Simulation summary

We ran HSE06 hybrid DFT on a S-on-N substitution (S_N) (next to 1 B) in GaB3N3P (P3m1, No. 156) (3.7% S substitution) and found that its computed largest eigenvalue gap in the neighborhood of the Fermi level is 1.430 eV and its computed E_gap (HOMO-LUMO) is 0.000 eV.
We ran r2SCAN+SOC on CrNb3(110) (Fm-3m, No. 225) (film 11.2 angstroms in thickness) and found that its surface formation energy is 2.36 J m⁻².